DFT results

Formula; Space group; System; Method; Calculated band gap [eV]
rhombohedral zirconium ditelluride; No. 166; +2.4% uniaxial strain along [11-20]; HSEsol+SOC; 0.00